DFT results

| crystal | system | theory | remark | result |
|---|---|---|---|---|
| alpha-alumina | pair made of calcium at the aluminum position and an oxygen vacancy, charge +1, atom: O with 3 Al at 1.82 to 1.90 Å and 1 Ca at 2.49 Å, 2.5 Å from the defect | PBEsol ΔSCF on r²SCAN geometries | such values missed their lab check | O 1s core-level shift relative to the perfect crystal -0.46 eV |
| amorphous In-Ga-Zn oxide (In:Ga:Zn = 1:1:4) | O atom (of a hydroxyl; neighbours Zn at 1.97 Å (which has 5 O), Zn at 2.07 Å (5 O), Zn at 2.09 Å (5 O); H at 0.970 Å; 0.97 Å from the defect) at interstitial H (charge +1; as a hydroxyl; nearest metals Zn at 2.4 Å, Zn at 2.4 Å, Zn at 2.5 Å, Zn at 2.7 Å and In at 2.7 Å) | r²SCAN ΔSCF | a learned potential made the glass; without the cell's charged background, about 0.2 eV higher per unit of positive charge | O 1s chemical shift in binding energy, referenced to the average of all O sites in the defect-free film 1.05 eV |
| amorphous Ga$_2$O$_3$ (a-Ga$_2$O$_3$) | O atom (neighbours Ga at 1.83 Å (which has 4 O), Ga at 1.88 Å (4 O), Ga at 2.02 Å (4 O); H at 2.23 Å; 2.1 Å from the defect) at an O vacancy holding one H (charge +1; as H on metal; the missing O was bonded to 3 Ga; nearest metals Ga at 1.7 Å, Ga at 1.9 Å, Ga at 2.3 Å, Ga at 3.0 Å and Ga at 3.7 Å) | r²SCAN ΔSCF | not checked against measurements; a learned potential made the glass; without the cell's charged background, about 0.2 eV higher per unit of positive charge | O 1s chemical shift in binding energy, referenced to the average of all O sites in the defect-free film 0.17 eV |
| amorphous In-Ga-Zn oxide (In:Ga:Zn = 2:3:1) | O atom (of a hydroxyl; neighbours Ga at 1.86 Å (which has 4 O), In at 2.11 Å (6 O); H at 1.023 Å; 1.02 Å from the defect) at interstitial H (charge +1; as a hydroxyl; nearest metals Ga at 2.3 Å, In at 2.6 Å, In at 2.7 Å, In at 2.9 Å and In at 2.9 Å) | HSE06 ΔSCF on r²SCAN geometries | a learned potential made the glass; without the cell's charged background, about 0.2 eV higher per unit of positive charge | O 1s chemical shift in binding energy, referenced to the average of all O sites in the defect-free film 0.89 eV |
| amorphous HfO$_2$ film on amorphous InGaZn$_4$O$_7$ | O atom (bonded to 3 Hf at 2.05 to 2.43 Å; 4.3 Å into the amorphous HfO2 from the interface) in a stack | PBEsol ΔSCF on HSE06 geometries | atoms' shifts narrowly missed their lab check; one small model of the interface | O 1s XPS peak shift towards higher binding energy from the average position inside the amorphous HfO$_2$ -0.33 eV; initial-state shift ΔE$_B$ of the O 1s level relative to its mean in the interior of the amorphous HfO$_2$ -0.21 eV; O 1s final-state shift vs. the mean BE inside the a-HfO$_2$ layer -0.12 eV |
| rutile (titanium dioxide) | pair made of an oxygen vacancy and an interstitial hydrogen atom, charge +1, atom: O with 3 Ti at 1.84 to 2.01 Å, 3.9 Å from the defect | HSE06 ΔSCF on r²SCAN geometries | such values missed their lab check; the H fills the vacancy | O 1s core-level shift relative to the perfect crystal 0.24 eV |
| non-crystalline In-Ga oxide of metal composition In:Ga = 1:5 | O atom (neighbours Ga at 1.84 Å (which has 4 O), Ga at 1.85 Å (4 O), Ga at 1.97 Å (5 O); 2.57 Å from the defect) at an O vacancy holding one H (charge +1; as H on metal; the missing O was bonded to 3 Ga; nearest metals Ga at 2.0 Å, Ga at 2.1 Å, Ga at 2.2 Å, In at 3.5 Å and In at 3.7 Å) | HSE06 ΔSCF on r²SCAN geometries | not checked against measurements; a learned potential made the glass; without the cell's charged background, about 0.2 eV higher per unit of positive charge | O 1s chemical shift in binding energy, referenced to the average of all O sites in the defect-free film 0.60 eV |
| a-SiO$_2$/a-InGaZnO$_4$ stack (model 2) | O atom (bonded to 1 H at 0.97 Å, 2 Zn at 2.00 to 2.10 Å and 1 In at 2.24 Å; bonded to the added H; 2.6 Å into the amorphous InGaZnO4 from the interface) at an O vacancy with added H and F (charge +2; 0.9 Å into the amorphous InGaZnO4 from the interface) in a stack | HSE06 ΔSCF | atoms' shifts narrowly missed their lab check; one small model of the interface | O 1s BE shift vs. the same atom without the defect 3.16 eV |
| aminated monoclinic HfO2(001), with 3.8 bridging NH2 and 3.8 bridging OH per nm² | O atom (bonded to H and C, and to Hf of the surface; accepting an H bond from N, donating an H bond to O) of intact adsorbed MeOH, coverage 0.95 per nm² | PBEsol ΔSCF on r²SCAN+rVV10 geometries | not checked against measurements; the surface is metastable, as it has a lower form | O 1s BE shift from O bonded to H and C in methanol vapor -1.04 eV |
| non-crystalline Ga-Zn oxide of metal composition Ga:Zn = 1:1 | O atom (of a hydroxyl; neighbours Ga at 1.87 Å (which has 4 O), Zn at 2.04 Å (4 O); H at 0.967 Å; 0.97 Å from the defect) at an O vacancy holding two H (charge +2; as one H on metal and a hydroxyl; the missing O was bonded to 2 Ga and 1 Zn; nearest metals Zn at 1.7 Å, Ga at 1.8 Å, Ga at 3.0 Å, Ga at 3.1 Å and Ga at 3.6 Å) | LAK ΔSCF on r²SCAN geometries | a learned potential made the glass; includes a lasting rearrangement of the glass; without the cell's charged background, about 0.2 eV higher per unit of positive charge | O 1s chemical shift in binding energy, referenced to the average of all O sites in the defect-free film 1.68 eV |
| clean Ru(0001) | O atom (bonded to C; one of 3 alike) of intact adsorbed Cr(CO)6, adsorbate coverage of 0.99 per nm² | r²SCAN ΔSCF on r²SCAN+rVV10 geometries | not checked against measurements; at best metastable, as a reacted form is lower; a charge-transfer final state, so the main line may lie higher | O 1s BE shift (after adding the work function of the surface without adsorbates, reference: O attached to C in Cr(CO)$_6$ vapor) -2.08 eV; electronic relaxation part of the work-function-corrected oxygen 1s XPS shift vs. O attached to C in Cr(CO)$_6$ vapour (Φ of the adsorbate-free surface added) -2.20 eV |
| amorphous ZrO$_2$ film on amorphous Al$_2$O$_3$ | O atom (bonded to 1 Al at 1.77 Å and 2 Zr at 1.96 to 2.62 Å; 1.5 Å from the defect's centre; 0.3 Å into the amorphous ZrO2 from the interface) at an O vacancy (charge +2; 1.1 Å into the amorphous Al2O3 from the interface) in a stack | r²SCAN ΔSCF on HSE06 geometries | atoms' shifts narrowly missed their lab check; one small model of the interface | O 1s BE shift (reference: mean peak position inside the amorphous ZrO$_2$, defect absent) 1.00 eV |
| HfO$_2$/Si(001) interface | O atom (bonded to 3 Hf at 2.04 to 2.11 Å; 2.5 Å from the defect's centre; 3.8 Å into the amorphous HfO2 from the interface) at an O vacancy (charge +1; spin moment 1 μB; 3.2 Å into the amorphous HfO2 from the interface) in a stack | r²SCAN ΔSCF on HSE06 geometries | atoms' shifts narrowly missed their lab check; one small model of the interface; the mean of any spin-split line | O 1s BE shift vs. the same atom without the defect 0.37 eV |
| silanol-terminated SiO$_2$ (α-cristobalite, (101) face) with 4.9 single ≡Si–OH sites per nm² | O atom (in C9H17N2O3Zr; bonded to H and O; donating an H bond to O) of the adsorbed product of the step O-Zr(C5H5)(NMe2)2* + O3 → O-Zr(C5H5)(NMe2)(NMeCH2-OOOH)* (earlier: ZrCp(NMe2)3 binds at O-H and loses NMe2 as HNMe2), adsorbate coverage of 0.61 per nm² | r²SCAN ΔSCF on r²SCAN+rVV10 geometries | not checked against measurements; the product may have lower forms; less sure, as electrons probably drifted into a level that the hole pulls down | O 1s binding energy shift relative to O bonded to O in gas-phase O$_3$ -2.69 eV; O 1s final-state shift with respect to O bound to O in gas-phase O$_3$ -1.47 eV |
| clean TiN(100) surface | O atom (bonded to S) of intact adsorbed MeSO3H, adsorbate coverage of 0.86 per nm² | r²SCAN ΔSCF on r²SCAN+rVV10 geometries | not checked against measurements; at best metastable, as a reacted form is lower; the hole is probably overscreened in this small cell; a charge-transfer final state, so the main line may lie higher | core-level O 1s binding-energy shift (relative to O bonded to S in gaseous MeSO3H, 1.43 Å from its heavy neighbour, after adding the adsorbate-free surface's work function) -1.67 eV; final-state (screening) part of the O 1s shift (relative to O bonded to S in gaseous MeSO3H, 1.43 Å from its heavy neighbour, after adding the adsorbate-free surface's work function) -2.51 eV |
| amorphous Al$_2$O$_3$ capacitor with TaN(001) electrodes | O atom (bonded to 2 Al at 1.80 to 1.95 Å and 1 Ta at 2.12 Å; 1.9 Å into the amorphous Al2O3 from the electrode's outer plane) in a stack | r²SCAN ΔSCF | atoms' shifts narrowly missed their lab check; one small model of the interface; the stack has a lower, rebuilt form; the shift's zero is unsure by a few tenths of an eV | ΔE$_B$(O 1s) relative to the a-Al$_2$O$_3$ average taken 3–5.5 Å from the metal electrode -1.16 eV |